{"compound": "CaPt3Ge", "space_group": "P4mm, tetragonal", "method": "r2SCAN", "electronic density of states at the Fermi level N(E_F) [per eV per atom]": 0.23}
{"compound": "SrIrSi", "space_group": "P2_13, cubic", "method": "r2SCAN", "electronic density of states at the Fermi level N(E_F) [per eV per atom]": 0.70}
{"compound": "Zr5MoZn4", "space_group": "P4/mmm, tetragonal", "method": "r2SCAN", "electronic density of states at the Fermi level N(E_F) [per eV per atom]": 0.54}
{"compound": "CaCu6Ga4", "space_group": "P-6m2, hexagonal", "method": "r2SCAN", "electronic density of states at the Fermi level N(E_F) [per eV per atom]": 0.34}
{"compound": "La2FeCoSi2", "space_group": "P-4m2", "method": "r2SCAN", "electronic density of states at the Fermi level N(E_F) [per eV per atom]": 0.46}
{"compound": "La2YIr9", "space_group": "R-3m, rhombohedral", "method": "r2SCAN", "electronic density of states at the Fermi level N(E_F) [per eV per atom]": 0.80}
{"compound": "Cu2Zn5", "space_group": "C2/c, monoclinic", "method": "r2SCAN", "electronic density of states at the Fermi level N(E_F) [per eV per atom]": 0.21}
{"compound": "TiMn3Rh4", "space_group": "P4/mmm, tetragonal", "method": "r2SCAN", "electronic density of states at the Fermi level N(E_F) [per eV per atom]": 0.51}